Cl on O's site in amorphous InGaZnO4 of low density (4.75 g/cm³), at an O site originally bonded to Ga at 1.81 Å, In at 2.05 Å, In at 2.21 Å
functional: HISS
remark: a learned potential made the glass; not checked against measurements; one site in one model; may include the glass's own relaxation; the ion has left its site, so it's more like an interstitial near a neutral vacancy
(1−/1+) defect level below the bottom of the conduction band: 0.47 eV